{"compound": "Mo(110), with half a layer of O in threefold hollows (2×1)", "system": "surface O atom (bonded to 3 Mo, and to W of the adsorbate; 0.1 Å above the adsorbate-free surface's top heavy atom) beside reacted W(CO)6 (split into C5O5W (on Mo and O) and CO (on Mo)), coverage 0.89 per nm²", "method": "r2SCAN+rVV10", "remark": "other products may be lower", "shortest O-Mo bond distance [Å]": 2.07, "largest bonded O–Mo distance [Å]": 2.12, "O–W bond length to the adsorbate [Å]": 2.18}